DFT results

Calculations on orthorhombic Al₃As₃GaP in Pmm2 with evGW0@r2SCAN yield a calculated widest gap near the Fermi level of 1.739 eV and a calculated gap between filled and empty levels of 1.739 eV.
Calculations on Co incorporated on the As sublattice (Co_As) in orthorhombic AsCu₃S₄ (1 in 4) with HSE06 yield a calculated widest gap near the Fermi level of 0.700 eV and a calculated gap between filled and empty levels of 0.700 eV. In experiments on undoped AsCu3S4 (enargite, Pmn21), the band gap is 1.3 eV.